DFT results

Crystal & Symmetry & Method & Volume [Å³/atom] \\
\hline
monoclinic Al1 As2 Ga1 In2 P1 Sb1 & Pm & DFT-r2SCAN & 26.5 \\